Calculated properties

Task: estimate the r²SCAN+rVV10 result for the (0001) surface of Y3ZrO6 (space group R-3) (remark: about 0.4 eV less on a face of like energy; the crystal distorts in a learned potential).
Answer: semilocal electron affinity 3.06 eV and semilocal ionisation energy 3.22 eV

Q: What does r²SCAN+rVV10 give for a (110) slab of AlSb3O6 (space group Cmc2_1) (remark: the crystal distorts in a learned potential)?
A: The semilocal ionisation energy is 6.06 eV and the semilocal electron affinity is 2.67 eV.